DFT results

WMo₃Te₄SSe₃ (space group Pm)
functional: r²SCAN+rVV10
remark: doubtful
mean electron mass: 0.86 electron masses

InGaSeTe (space group R3m)
functional: PBE+D3(BJ)
mean electron mass: 0.07 electron masses

ordered Sc₀.₇₅Al₀.₂₅N (space group P4̄3m)
functional: DFT (PBE)
mean electron mass: 0.46 electron masses

RbAlHf₂O₆ (space group P4/mmm)
functional: DFT (PBE)
mean electron mass: 0.48 electron masses

GaTe (space group R3m), two-dimensional (2D) nanosheet, number of layers: 1
functional: rSCAN
mean electron mass: 0.27 electron masses

Ba₃SrTaNbO₉ (space group P3m1)
functional: DFT (PBEsol)
mean electron mass: 0.85 electron masses

ordered Ta₁.₅Nb₀.₅O₅ (space group P1)
functional: DFT (r2SCAN)
remark: doubtful
mean electron mass: 2.43 electron masses

CsLi₂AuS₂ (space group C2/m)
functional: DFT (LDA)
mean electron mass: 0.54 electron masses

ScGe₂NbO₈ (space group I4̄m2)
functional: DFT (PBEsol)
mean electron mass: 1.57 electron masses

3R-MoS2 (space group R3m), sheet, 4 layers
functional: DFT (PBEsol)
mean electron mass: 0.70 electron masses

CrSiTe₃ (space group R3̄), two-dimensional (2D) nanosheet, 2-layer slab
functional: rev-vdW-DF2
mean electron mass: 0.66 electron masses

Sn2GeSeTe2 (space group P3m1)
functional: optB86b-vdW
mean electron mass: 0.40 electron masses

NaLiTaNbO₆ (space group R3)
functional: DFT (PBEsol)
remark: doubtful
mean electron mass: 2.22 electron masses

ordered In₀.₅Ga₀.₅S (space group R3m), two-dimensional (2D) nanosheet, 4-layer slab
functional: DFT (LDA)
mean electron mass: 0.19 electron masses

Cd3WN4 (space group Pmn21)
functional: DFT (PBEsol)
mean electron mass: 0.73 electron masses

MoSeTe (space group P-3m1), sheet, 1 layer
functional: DFT (LDA)
mean electron mass: 0.63 electron masses

In₂GaAl₂As₅ (space group R3m)
functional: r²SCAN+rVV10
mean electron mass: 0.06 electron masses

HfSn₄S₁₀ (space group C2/m), two-dimensional (2D) nanosheet, 2-layer slab
functional: optB88-vdW
remark: doubtful: the k-mesh, or the interpolation on it, may be too coarse
mean electron mass: 0.81 electron masses

Cs₂SnCl₂I₄ (space group I4/mmm)
functional: DFT (PBEsol)
mean electron mass: 0.29 electron masses

SnPbAl₄O₈ (space group Pm)
functional: DFT (PBEsol)
mean electron mass: 0.85 electron masses

MgCd₂Cl₆ (space group P3̄1m), two-dimensional (2D) nanosheet, number of layers: 1
functional: PBE+D3(BJ)
mean electron mass: 0.49 electron masses

ordered Ge₀.₅Si₀.₅O₂ (space group C222₁)
functional: DFT (PBE)
mean electron mass: 0.54 electron masses

ordered Sn₀.₅Si₀.₅O₂ (space group C2)
functional: RPBE
mean electron mass: 0.57 electron masses

β-InSe
functional: r²SCAN+D3(BJ)
mean electron mass: 0.11 electron masses
measured: InSe (phase not stated): electron mass = 0.143 m_e